We ran r²SCAN+rVV10//rev-vdW-DF2 on CH3CH2I(ads) → CH3CHI(ads) + H(ads) on MeCp-covered Rh(111) (1.9 MeCp/nm²) (1.57 nm² cell) (remark: the same calculation in rev-vdW-DF2 missed its lab check on clean surfaces' barriers; any barrier to entering the layer is left out; only an estimate, as no saddle converged; the slab's lower magnetic state isn't used; further bonds break past the saddle; the top lies below the separated reactants or products) and found that its energy of the transition state relative to the gas-phase reactant is -1.06 eV. We ran RPBE//rev-vdW-DF2 on the reaction Co(acac)3* → Co(CH3C(O)CHC(CH2)O)(acac)2* + H* on Co/Si-terminated CoSi(100) precovered with 14.1 Si per nm² (1.56 nm² cell, acac: acetylacetonate) (remark: the surface itself rearranges) and found that its energy of the transition state relative to the gas-phase reactant is 2.59 eV and its energy of the transition state less that on the clean surface, both relative to the gas is 0.79 eV.